Formula & Space group & System & Theory & Result \\
\hline
La2NCl & R-3m & - & HSE03+SOC & electronic density of states near the Fermi level (within about 0.2 eV) 0.264 states/eV per atom; ⟨vF⟩ 4.485 10⁵ m/s \\
rhombohedral Hf₂CS & R3̄m, rhombohedral & - & HSE & electronic density of states near the Fermi level (within about 0.2 eV) 0.247 states/eV per atom; ⟨vF⟩ 4.748 10⁵ m/s \\
trigonal MoRuIrO₆ & P3m1, trigonal & +0.5% biaxial strain in the (0001) plane & HSE12s & electronic density of states near the Fermi level (within about 0.2 eV) 0.167 states/eV per atom; spin polarization near EF 29.31 %; maximum site-projected spin moment 1.404 Bohr magnetons; strain energy per atom 0.985 meV per atom; average of the two in-plane principal stresses (tension taken as positive) 3.364 GPa \\
tetragonal FePtNi₂ & P4/mmm, tetragonal & - & GGA-PBEsol & electronic density of states near the Fermi level (within about 0.2 eV) 0.838 states/eV per atom; ⟨vF⟩ 3.146 10⁵ m/s; spin polarization near EF -56.38 %; VRH shear modulus G 109.9 GPa; E_VRH 285.2 GPa; C11 335.9 GPa \\
orthorhombic Ba₂Cd₂In & Immm, orthorhombic & - & HSEsol & electronic density of states near the Fermi level (within about 0.2 eV) 0.648 states/eV per atom \\
orthorhombic Pt₃Mg & Cmmm, orthorhombic & - & r²SCAN & electronic density of states near the Fermi level (within about 0.2 eV) 0.674 states/eV per atom; ⟨vF⟩ 5.409 10⁵ m/s; direction-averaged Drude plasma frequency 7.212 eV; direction-averaged ρλ 6.594 10⁻¹⁶ Ω m² \\
tetragonal Sc₂Pt₄Cu₂B & I4/mmm, tetragonal & - & r2SCAN+SOC & electronic density of states near the Fermi level (within about 0.2 eV) 0.524 states/eV per atom \\
orthorhombic CuAg & Pmmn, orthorhombic & - & GGA-PBEsol & electronic density of states near the Fermi level (within about 0.2 eV) 0.321 states/eV per atom; ⟨vF⟩ 10.14 10⁵ m/s; VRH shear modulus G 34.93 GPa; E_VRH 96.47 GPa; ν_VRH 0.381; vL (polycrystal) 4.257 km s⁻¹ \\
tetragonal CrRh₄ & I4/m, tetragonal & +1% uniaxial strain along [100] & AM05+SOC & electronic density of states near the Fermi level (within about 0.2 eV) 1.138 states/eV per atom; maximum site-projected spin moment 1.942 Bohr magnetons; maximum absolute m_orb over all atomic sites 0.017 Bohr magnetons \\
rhombohedral ZrHgTe₂ & R3̄m, rhombohedral & - & DFT-LDA & electronic density of states near the Fermi level (within about 0.2 eV) 0.239 states/eV per atom; ⟨vF⟩ 4.240 10⁵ m/s \\
hexagonal TaHfInC & P6̄m2, hexagonal & on the lattice of TaNbInC & GGA-PBEsol & electronic density of states near the Fermi level (within about 0.2 eV) 0.292 states/eV per atom \\
orthorhombic W₂Co & Cmmm, orthorhombic & - & HSE & electronic density of states near the Fermi level (within about 0.2 eV) 0.541 states/eV per atom \\
rhombohedral La₂Ge₂Se & R3̄m, rhombohedral & at 2 GPa & mBEEF & electronic density of states near the Fermi level (within about 0.2 eV) 0.350 states/eV per atom \\
orthorhombic Nb₂CSi & Pmm2, orthorhombic & on the lattice of W2CSi & r²SCAN & electronic density of states near the Fermi level (within about 0.2 eV) 0.630 states/eV per atom; ⟨vF⟩ 3.148 10⁵ m/s; direction-averaged Drude plasma frequency 4.232 eV; direction-averaged ρλ 11.88 10⁻¹⁶ Ω m² \\
trigonal AgAsSe & P3̄m1, trigonal & - & GGA-PBEsol & electronic density of states near the Fermi level (within about 0.2 eV) 0.382 states/eV per atom; C11 53.55 GPa; C12 61.02 GPa; C13 51.90 GPa; C33 99.71 GPa; C44 15.39 GPa \\
HfZr4 & Immm & -2% biaxial strain in the (010) plane & HSE & electronic density of states near the Fermi level (within about 0.2 eV) 0.596 states/eV per atom; strain energy per atom 12.95 meV per atom; average of the two in-plane principal stresses (tension taken as positive) -4.565 GPa \\